| crystal | space group | case | functional | remark | E(ε) − E(0) [meV/atom] | uniaxial tensile stress (negative in compression) [GPa] |
|---|---|---|---|---|---|---|
| SrTiO3 | Imma | -1% uniaxial strain along [100] | rigid-ion Morse (force field) | doubtful | 0.989 | -2.620 |
| Pt3NiCu8 | Pmmm | +1.5% uniaxial strain along [100], other dimensions held | MACE-MPA-0 (machine-learned potential) | - | 1.728 | 2.828 |